crystal & symmetry & system & theory & typical distance from Ni to the nearest Ni [Å] & typical distance from Ni to the nearest Ru [Å] & typical distance from Ni to the nearest Al [Å] & typical distance from Ru to the nearest Ru [Å] & typical distance from Ru to the nearest Al [Å] & typical distance from Al to the nearest Al [Å] \\
\hline
ruthenium aluminide & Pm-3m, cubic & randomly placed Ni atoms on Ru sites, 2.8 per 100 lattice sites, or 6% of the Ru sites & GGA-PBEsol & 4.64 & 2.93 & 2.57 & 2.97 & 2.57 & 2.96 \\